Computed values

| Formula | System | Functional | Remark | Result |
|---|---|---|---|---|
| Ni-doped Ru(10-11) (one substitutional dopant, site 4.4 Å below the surface) | - | rev-vdW-DF2 | this method missed its lab check on pure metals | substitution energy relative to bulk Ru and ferromagnetic bulk Ni 0.38 eV |
| Pd at an Ir site in a-Ir45Ta55 | site-averaged | r2SCAN meta-GGA | not checked against measurements; a learned potential made the glass; only 2 sites gave a value | E_f of the substitutional defect relative to bulk Pd and bulk Ir 0.60 eV |
| Ti substituted for one Ta atom 0.9 Å beneath the N-terminated (10-11) surface of ε-TaN | - | r²SCAN+rVV10 on rescaled rev-vdW-DF2 geometries | the same calculation in rev-vdW-DF2 missed its lab check on pure metals | E_f(Ti_Ta) with respect to solid Ti and Ta -0.81 eV; segregation energy relative to the equivalent site 3.3 Å below the surface (negative if this site is favored) -0.06 eV |
| Zr on Ta's site in amorphous Ta39Al14N47 | mean over sites | RPBE on r²SCAN geometries | not checked against measurements; a learned potential made the glass | E_f of the substitutional defect relative to bulk Zr and bulk Ta -0.95 eV |
| Rh in place of one Si atom in the top plane of the Si/Ti-terminated C54-TiSi2(131) surface | axes a < b < c | r²SCAN+rVV10 on rescaled rev-vdW-DF2 geometries | the same calculation in rev-vdW-DF2 missed its lab check on pure metals | E_f(Rh_Si) with respect to solid Rh and Si 0.51 eV; segregation energy relative to the equivalent site 4.6 Å below the surface (negative if this site is favored) -0.54 eV |
| Si-terminated ZrSi2(021) surface with one Si atom at 5.3 Å depth replaced by Ga | axes c < a < b | rev-vdW-DF2 | this method missed its lab check on pure metals | Ga-on-Si defect formation energy E_f (chemical potentials: gas-phase GaH3 − 3/2 H2 for Ga, elemental solid for Si) -1.24 eV |
| Nb substituting for one Ti atom at a depth of 3.1 Å in Si/Ti-terminated TiSi(210) | axes b < c < a | BEEF-vdW on rescaled rev-vdW-DF2 geometries | the same calculation in rev-vdW-DF2 missed its lab check on pure metals | E_f(Nb_Ti) with respect to solid Nb and Ti 0.12 eV; segregation energy relative to the equivalent site 5.1 Å below the surface (negative if this site is favored) -0.09 eV |
| Nb substituting for one Co atom at a depth of 0.1 Å in Co/Si-terminated CoSi(100) | - | RPBE on rescaled rev-vdW-DF2 geometries | the same calculation in rev-vdW-DF2 missed its lab check on pure metals; the clean slab may be magnetic | Nb_Co defect formation energy (μ_Nb from solid Nb, μ_Co from ferromagnetic bulk Co) 0.96 eV |
| Ag-doped Ti(0001) (one substitutional dopant, site 2.2 Å below the surface) | - | r²SCAN+rVV10 on rescaled rev-vdW-DF2 geometries | the same calculation in rev-vdW-DF2 missed its lab check on pure metals; magnetic, but relaxed without spin | E_f(Ag_Ti) with respect to solid Ag and Ti 0.61 eV; segregation energy relative to the equivalent site 4.5 Å below the surface (negative if this site is favored) 0.34 eV |
| Pd at an Ti site in a-Ti47N33O20 | site-averaged | PBEsol on r²SCAN geometries | not checked against measurements; a learned potential made the glass | E_f of the substitutional defect relative to bulk Pd and bulk Ti 3.57 eV |
| Bi at an Ru site in a-Ru50Ti50 | site-averaged | PBEsol on r²SCAN geometries | not checked against measurements; a learned potential made the glass | E_f of the substitutional defect relative to bulk Bi and bulk Ru 1.27 eV |
| Rh in place of one Ir atom 3.5 Å below the Si-terminated IrSi(011) surface | axes b < a < c | BEEF-vdW on rescaled rev-vdW-DF2 geometries | the same calculation in rev-vdW-DF2 missed its lab check on pure metals | E_f(Rh_Ir) with respect to solid Rh and Ir -0.32 eV |